{"formula": "Ta2NbO8", "sg": "P2", "case": "element: Li", "xc": "r²SCAN", "computed energy gap E_g of the lithium-filled host [eV]": 2.23}